Simulation summary

Compound	Space group	Case	Method	Density of states within about 0.4 eV of the Fermi energy [states/eV per atom]
Pd1 Ta1 V1	P4mm	1:1 superlattice	AM05	0.940